Calculated properties

HSE06 run on BiSbSe3, 2D slab (remark: doubtful) finished: IP = 6.2 eV
LDA run on ordered Mo0.5W0.5S2, 2D slab, under an in-plane biaxial strain of +1.5% finished: IP = 6.0 eV
PBEsol run on As2Se3 (arsenic triselenide), 2D slab, ε = +1.6% along the shortest lattice translation, zero transverse strain finished: IP = 5.3 eV
rSCAN run on GaTe (gallium telluride), 2D slab, under an in-plane biaxial strain of +1% finished: IP = 5.6 eV
HSE06 run on ZnO (zinc oxide), 2D slab finished: IP = 5.2 eV
PBEsol run on ordered InSe0.5S0.5, 2D slab (remark: doubtful) finished: IP = 6.3 eV
AM05 run on Zr3Cl4F2, sheet, +1.5% uniaxial strain in its plane, at right angles to a shortest lattice vector finished: IP = 4.0 eV
PBE+SOC run on ordered Cd0.5Zn0.5F2, 2D slab, ε = +3.6% along the shortest lattice translation, zero transverse strain finished: IP = 8.6 eV
PBE0@PBE run on ordered Sb2Se2.5S0.5, 2D slab, uniaxial strain of -0.8% in the sheet plane, transverse to the shortest primitive vector finished: IP = 6.4 eV
PBEsol run on BiSbTe3, 2D slab finished: IP = 5.2 eV
rSCAN run on WSSe, 2D slab (remark: doubtful) finished: IP = 5.3 eV
PBE run on HfSTe, 2D slab, under an in-plane biaxial strain of +1.2% (remark: doubtful) finished: IP = 4.7 eV
SCAN run on ordered W0.5Mo0.5Te2, 2D slab finished: IP = 4.9 eV
PBEsol run on GeO, sheet finished: IP = 5.6 eV
PBEsol run on CdZnI4, sheet finished: IP = 6.1 eV
HSE06@PBE run on SnSeS, sheet, +0.75% biaxial strain in its plane finished: IP = 6.7 eV